Computed values

r²SCAN ΔSCF predicts that a Ta atom (bonded to 1 C at 1.82 Å and 5 N at 2.14 to 2.67 Å; bonded to the added C; 0.3 Å outside the electrode's outer plane) at C on O's site (2.1 Å into the amorphous Al2O3 from the electrode's outer plane) in a stack of a-Al2O3 between two TaN(001) contacts (4.8 extra O/nm²) (remark: atoms' shifts narrowly missed their lab check; one small model of the interface; the stack has a lower, rebuilt form) has a shift in Ta 4f core-electron binding energy (CEBE) on going from TaF5 gas (vacuum-level zero) to the solid (Fermi-level zero) of -12.48 eV and a Ta 4f core-level shift (CLS) referenced to the mean binding energy within the electrode in the absence of the defect of -0.74 eV.